| crystal | theory | result |
|---|---|---|
| O adlayer on a monolayer Pd film atop Rh on the Ru(0001) substrate | BEEF-vdW (VASP, free layers: 3, k points: 12, layers: 7) | O adsorption energy at 1/4 ML -0.66 eV; change in work function at 1/4 ML 0.85 eV |
| a (21-30) grain boundary in Ru | r²SCAN (our DFT code, on a learned potential's structure, mesh ang: 46) | boundary energy 1.95 J/m² |
| formation of H3Si–InH–OH from InH and H3Si–OH by insertion | CCSD(T) at the basis limit | binding energy of the complex 19.91 kJ/mol; insertion barrier 101.60 kJ/mol; reaction energy 20.91 kJ/mol |
| a Σ5(210) grain boundary in Cu with C in hole 2, in a 2-fold cell | r²SCAN (VASP, on a learned potential's structure, cutoff ev: 450, mesh ang: 32) | segregation energy per defect -0.93 eV; boundary energy 0.49 J/m² |
| C-doped Ru (31-40) GB (model 2, interstitial site 1) | DFT-r2SCAN | segregation energy per defect -1.12 eV; excess volume 0.452 Å |
| O/Cu(1 ML)/Rh(111) | the mean of r²SCAN and BEEF-vdW | O adsorption energy at 1/4 ML -1.95 eV; O adsorption energy from 1/4 to 1/2 ML -0.84 eV; O adsorption energy from 1/2 to 1 ML 0.6 eV; change in work function at 1/4 ML 0.89 eV; upright O vibration at 1/4 ML 427 cm⁻¹; energy of swapping the top two layers under oxygen 0.018 eV/atom |
| a-Ni0.50Si0.50/Si interface model 3 with B_Si in plane 1 (site 1, 4 Si in the first shell) | HSE06 (our DFT code, unrelaxed, k points: 3) | segregation energy from the bulk -0.24 eV; shift of the electron barrier 0.256 eV |
| formation of H3Si–Al(SiH3)–SiH2OH from Al(SiH3) and H3Si–SiH2OH by insertion | CCSD(T) at the basis limit | insertion barrier 9.25 kJ/mol; reaction energy -118.47 kJ/mol; singlet-triplet gap of the attacker 142.10 kJ/mol |
| zirconium (0001) surface with adsorbed O atoms | the mean of r²SCAN and BEEF-vdW | O adsorption energy at 1/4 ML -6.03 eV; O adsorption energy from 1/4 to 1/2 ML -5.86 eV; O adsorption energy from 1/2 to 1 ML -5.22 eV; change in work function at 1/4 ML -0.17 eV; upright O vibration at 1/4 ML 422 cm⁻¹; energy of swapping the top two layers under oxygen 0.00 eV/atom |
| S-doped a-Ti0.50(Si,Ge)0.50/Si0.5Ge0.5 contact (sample 4, dopant on Ge site 9 of the film, next to 5 Ti, 1 Ge and 2 Si) | HSE06 (VASP, unrelaxed, k points: 2) | segregation energy from the bulk -2.15 eV; shift of the electron barrier 0.001 eV |
| O adlayer on a monolayer Pd film atop Ru on the Ir(111) substrate | HSE06 (VASP, free layers: 2, layers: 6) | O adsorption energy at 1/4 ML -0.57 eV; O adsorption energy from 1/4 to 1/2 ML 0.04 eV; change in work function at 1/4 ML 1.4 eV |
| Σ13(320) grain boundary in Mo with substitutional C at the loose site | DFT-r2SCAN | excess volume 0.431 Å; specific resistance 0.867 fΩ m² |
| substitutional C on Si site 3 (2 Ti and 3 Si neighbors) in layer 1 of the a-Ti0.50Si0.50/Si interface (sample 4) | r²SCAN (VASP, relaxed, cutoff ev: 500, datasets: semicore) | segregation energy from the bulk -0.66 eV; shift of the electron barrier -0.028 eV; volume added by the dopant -18.7 Å³ |
| formation of H3CH2Si–BF–GeH3 from BF and H3CH2Si–GeH3 by insertion | CCSD(T) at the basis limit | insertion barrier 99.60 kJ/mol; reaction energy -133.26 kJ/mol |
| O/Pt(1 ML)/Ag/Pt(111) system | BEEF-vdW (VASP, free layers: 3, k points: 12, layers: 6, spin orbit: False) | O adsorption energy at 1/4 ML -0.94 eV; upright O vibration at 1/4 ML 440 cm⁻¹ |
| substitutional Ga on Si site 1 (3 Ti, 2 Ge and 1 Si neighbors) in plane 1 of the amorphous Ti0.62(Si,Ge)0.38/Si0.5Ge0.5 interface (sample 3) | r²SCAN (VASP, relaxed) | segregation energy from the bulk -0.63 eV; shift of the electron barrier -0.02 eV; volume added by the dopant 2.83 Å³ |
| substitutional Sb on Si site 4 (3 Ti and 2 Si neighbors) in layer 2 of the a-Ti0.50Si0.50/Si interface (sample 11) | HSE06 (our DFT code, unrelaxed, k points: 2, spin orbit: False) | segregation energy from the bulk -1.97 eV; shift of the electron barrier -0.127 eV |
| B for Si in plane 5 (site 1, with 4 Si as neighbours) at a contact of amorphous Ti0.50Si0.50 on Si, sample 26 | a tunnelling model on HSE06 + SOC | log10 of the contact resistivity in Ω cm² -9.20 |
| substitutional Sn on Si site 2 (2 Ti and 2 Si neighbors) in layer 1 of the a-Ti0.50Si0.50/Si interface (sample 10) | r²SCAN (our DFT code, on VASP's structure, force limit: 0.01, spin orbit: False) | segregation energy from the bulk -0.75 eV; shift of the electron barrier 0.000 eV |
| oxygen on Tc(0001) at +9% strain | the mean of r²SCAN and BEEF-vdW | O adsorption energy at 1/4 ML -4.11 eV; O adsorption energy from 1/4 to 1/2 ML -3.69 eV; O adsorption energy from 1/2 to 1 ML -2.97 eV; upright O vibration at 1/4 ML 414 cm⁻¹; energy of swapping the top two layers under oxygen 0.00 eV/atom |
| Rh Σ11(332) GB (configuration 2) with interstitial S at site 1 | PET-MAD (a learned potential) | segregation energy per defect -1.96 eV; excess volume 0.438 Å |
| substitutional As on Si site 2 (1 Zr and 4 Si neighbors) in layer 2 of the a-Zr0.50Si0.50/Si interface (sample 2) | DFT-r2SCAN | volume added by the dopant 1.74 Å³; energy left once the dopant is taken out 0.0014 eV; volume change left once the dopant is taken out, in size 0.053 Å³ |
| Σ19(331) GB of Rh with S_i (site 1) + N_Rh (loose site) | r²SCAN (our DFT code, on a learned potential's structure, grain ang: 18, mesh ang: 40, relaxed ang: 12) | segregation energy per defect -0.96 eV |
| Ir Σ5(310) grain boundary with B at interstitial site 1 | DFT-r2SCAN | excess volume 0.575 Å; specific resistance 0.762 fΩ m² |